| Formula | Symmetry | Case | Method | Remark | Result |
|---|---|---|---|---|---|
| galena (PbS) | Fm-3m | +2% biaxial strain in the (111) plane, other dimensions held | DFT-PBEsol | - | total energy per atom referenced to zero strain 8.214 meV/atom; average in-plane stress (tensile positive) 2.456 GPa |
| tetragonal BaZrO3 | I4/mcm | biaxial ε∥ = +3%, (001) plane | DFT-PBEsol | - | total energy per atom referenced to zero strain 23.98 meV/atom; average in-plane stress (tensile positive) 8.601 GPa |
| scheelite ScVO4 | - | +2% biaxial (110) strain at constant perpendicular cell length | PET-OMAD-S (machine-learned potential) | - | total energy per atom referenced to zero strain 8.494 meV/atom; average in-plane stress (tensile positive) 6.308 GPa |
| eta-AuSn4 | Ccce | ε_[100] = -1.5%, uniaxial | MACE-MPA-0 (machine-learned potential) | - | total energy per atom referenced to zero strain 0.681 meV/atom; uniaxial stress (tension positive) -0.554 GPa |
| tetragonal SnGeSi4 | I-4m2 | biaxial ε∥ = -1.5%, (001) plane | DFT (LDA) | - | total energy per atom referenced to zero strain 4.695 meV/atom; average in-plane stress (tensile positive) -2.260 GPa |
| CuAgAl2C2O2Cl8 | P1 | +1.5% uniaxial strain along [010] | rVV10 | - | total energy per atom referenced to zero strain 0.443 meV/atom; uniaxial stress (tension positive) 0.392 GPa |
| monoclinic Ca2Sn3O8 | C2/m | ε_[010] = -1%, uniaxial | optB88-vdW | - | total energy per atom referenced to zero strain 0.719 meV/atom; uniaxial stress (tension positive) -1.594 GPa |
| lime (CaO) | - | biaxial ε∥ = +0.8%, (111) plane | N12 | - | total energy per atom referenced to zero strain 1.076 meV/atom; average in-plane stress (tensile positive) 1.942 GPa |
| chalcostibite CuSbS2 | - | ε_[001] = -1%, uniaxial | r²SCAN+rVV10 | - | total energy per atom referenced to zero strain 0.404 meV/atom; uniaxial stress (tension positive) -0.633 GPa |
| beta1-Cu3Al | Fm-3m | ε_[001] = +1%, uniaxial | DFT (LDA) | doubtful: the k-mesh, or the interpolation on it, may be too coarse | total energy per atom referenced to zero strain 0.320 meV/atom; uniaxial stress (tension positive) 0.438 GPa |
| beta-W | - | biaxial ε∥ = -1.2%, (110) plane | EAM (force field) | - | total energy per atom referenced to zero strain 3.967 meV/atom; average in-plane stress (tensile positive) -3.416 GPa |
| rhombohedral Ba2LaTaO6 | R-3 | ε_[1-100] = +1.6%, uniaxial | MACE-MPA-0 (machine-learned potential) | doubtful: the cells may differ in a second way, such as a distortion that only some of them made, so their differences needn't come from the stated change | total energy per atom referenced to zero strain 0.580 meV/atom; uniaxial stress (tension positive) 1.733 GPa |
| SrZn2O3 | Immm | -1.5% biaxial strain in the (001) plane | DFT-r2SCAN | - | total energy per atom referenced to zero strain 3.753 meV/atom; average in-plane stress (tensile positive) -3.146 GPa |
| orthorhombic ordered Si0.5Ge0.5 | Fmmm | biaxial ε∥ = -1%, (001) plane | GFN1-xTB (tight binding) | - | total energy per atom referenced to zero strain 1.780 meV/atom; average in-plane stress (tensile positive) -1.179 GPa |
| trigonal ordered GaTe0.5S0.5 | P-3m1 | +2.25% shear deformation between [1-100] and [0001] | PET-OMat-S+D3(BJ) (machine-learned potential) | - | total energy per atom referenced to zero strain 0.314 meV/atom; σ_shear 0.158 GPa |
| tetragonal ordered MgSe0.25Te0.75 | I-42m | biaxial ε∥ = -1.6%, (001) plane | DFT (LDA) | - | total energy per atom referenced to zero strain 2.006 meV/atom; average in-plane stress (tensile positive) -0.623 GPa |
| In4AlSb3P2 | Cm | -0.5% biaxial strain in the (001) plane | r²SCAN+D4 | - | total energy per atom referenced to zero strain 0.396 meV/atom; average in-plane stress (tensile positive) -0.431 GPa |
| ZnTeO4 | P2/c | +2.4% biaxial strain in the (010) plane | DFT-r2SCAN | - | total energy per atom referenced to zero strain 10.72 meV/atom; average in-plane stress (tensile positive) 6.283 GPa |
| In4GaP3As2 | R3m | +1.5% uniaxial strain along [11-20] | N12 | - | total energy per atom referenced to zero strain 1.508 meV/atom; uniaxial stress (tension positive) 1.322 GPa |
| trigonal Cd2HgZn3S6 | P3m1 | +2% biaxial (10-10) strain at constant perpendicular cell length | PET-MAD-S 1.6+D3(BJ) (machine-learned potential) | - | total energy per atom referenced to zero strain 8.222 meV/atom; average in-plane stress (tensile positive) 2.864 GPa |
| monoclinic La3Tl3S3TeSe2 | Cm | +5.4% shear deformation between [100] and [010] | DFT-PBEsol | - | total energy per atom referenced to zero strain 6.345 meV/atom; σ_shear 1.238 GPa |
| ZnTlAlSe3Te | P1 | -1.5% biaxial strain in the (001) plane | PET-MAD-S 1.6 (machine-learned potential) | - | total energy per atom referenced to zero strain 2.482 meV/atom; average in-plane stress (tensile positive) -0.960 GPa |
| chalcopyrite CuBSe2 | I-42d | +3% axial strain along [110] at fixed cross-section | PET-MAD-S 1.6 (machine-learned potential) | - | total energy per atom referenced to zero strain 7.569 meV/atom; uniaxial stress (tension positive) 4.612 GPa |
| monoclinic RbKZnSn | P2_1/m | biaxial ε∥ = +1.2%, (001) plane | CHGNet 0.3.0+D3(BJ) (machine-learned potential) | doubtful: it relaxed to a cell whose proportions differ from the given one's by over 8% | total energy per atom referenced to zero strain 0.224 meV/atom; average in-plane stress (tensile positive) 0.065 GPa |